DFT results

formula; symmetry; system; functional; remark; result
HfNbNO3; P21; -0.5% biaxial strain in the (001) plane; r2SCAN; doubtful; mean electron mass 1.96 m_e
GeBi2Se2Te2; Imm2; -; LDA; -; volume 29 Å³/atom
LiNa5Se3; P-62m; at 2 GPa; LDA; -; volume 22 Å³/atom
TiMoS2Se2; P3m1; -1.5% uniaxial strain along [1-100]; PBE+D3(BJ); doubtful; density of states within about 0.2 eV of the Fermi level 0.219 states/eV per atom